Computed values

When a free-standing (111) film of 5 cation layers cut from cubic (fluorite, Fm-3m) CeO2 (with 1 × (O replaced by 2 F) on each face per 51 Å² cell) is calculated with r2SCAN+rVV10 (remark: not checked against measurements), the surface stress along the 7.67 Å cell edge (tensile positive) is 1.36 N/m, the surface stress component perpendicular to the 7.67 Å axis (positive in tension) is 1.37 N/m and the abs. shear surface stress (along the 7.67 Å cell axis) is 0.00 N/m.